Simulation summary

PBEsol run on W (space group Im-3m) finished: mean density of states in a window of roughly ±0.4 eV centred on EF = 0.498 states/eV per atom